Calculated properties

NbCuTe2(010) [P21/m], 5.7 Å film / r2SCAN+SOC (remark: doubtful: it includes the strain energy of another functional's geometry) / surface energy: 0.48 J/m2
NaGaO2 [Pna21], (010) surface, 10.8 Å film / PBEsol+D3 (remark: doubtful: it includes the strain energy of another functional's geometry) / surface energy: 1.41 J/m2
pyrite-type PdN2(001), 9.7 Å film / MACE-MPA-0 (machine-learned potential) (remark: doubtful: the cells may differ in a second way, such as a distortion that only some of them made, so their differences needn't come from the stated change) / surface energy: -0.64 J/m2
BaBiS2F(100) [P4/nmm], 6.3 Å film / DFT-LDA (remark: doubtful: it includes the strain energy of another functional's geometry) / surface energy: 0.73 J/m2
Rb2NbCl6(111) [Fm-3m], 5.7 Å film / PET-OMAD-S (machine-learned potential) / surface energy: 0.07 J/m2
Cs2PtH4(100) [P42/mnm], 15.2 Å film / r2SCAN meta-GGA / surface energy: 0.19 J/m2
CaZrV2O8(100) [I-4m2], 10.5 Å film / DFT (PBEsol) / surface energy: 0.48 J/m2
Sr2AsCl(11-20) [R-3m], 11.1 Å film / MACE-MPA-0 (machine-learned potential) / surface energy: 0.63 J/m2
LuPtAl(100) [Pnma], 10.0 Å film / HSEsol+SOC (remark: doubtful: it includes the strain energy of another functional's geometry) / surface energy: 1.69 J/m2
Fe2Al(0001) [P-3m1], 12.7 Å film / DFT (PBEsol) / surface energy: 2.95 J/m2
FrSeO2F [P21/m], (010) surface, 16.5 Å film / r2SCAN meta-GGA (remark: doubtful: the cell isn't fully relaxed) / surface energy: 0.20 J/m2
BaPt2Ga2(100) [P4/nmm], 6.7 Å film / DFT-LDA (remark: doubtful: it includes the strain energy of another functional's geometry) / surface energy: 1.10 J/m2
Ag2GeS2Te(100) [Imm2], 4.1 Å film / optB88-vdW (remark: doubtful: it includes the strain energy of another functional's geometry) / surface energy: 0.35 J/m2
Ti6C2O(001) [P42/mnm], 13.7 Å film / rMS-RPBEl (remark: doubtful: it includes the strain energy of another functional's geometry) / surface energy: 3.11 J/m2
Sc3RuGa2Al3(10-10) [P-62m], 5.7 Å film / r2SCAN meta-GGA / surface energy: 1.69 J/m2
Co2NiSi3 [P-3m1], (10-10) surface, 13.5 Å film / HSE06 hybrid DFT (remark: doubtful: it includes the strain energy of another functional's geometry) / surface energy: 1.38 J/m2